First-principles data

- interstitial metal impurity, Y, in hydrogenated amorphous Si with 10 at.% H, charge 0 e, most stable site in each amorphous cell, cell-averaged: r²SCAN (remark: this method missed its lab check; a learned potential made the glass; charge or spin leaves the guest in some cells) nearest-neighbour distance from Y 2.60 Å
- interstitial Y in amorphous AlN, charge +1 e, most stable site in each amorphous cell, cell-averaged: r²SCAN (remark: this method missed its lab check; a learned potential made the glass) nearest-neighbour distance from Y 2.26 Å
- an extra Y atom in organosilicate glass (SiCOH) with one methyl group to each Si, charge +1, mean over cells' lowest sites: r²SCAN (remark: this method missed its lab check; the glass is a bond-switching model) nearest-neighbour distance from Y 2.08 Å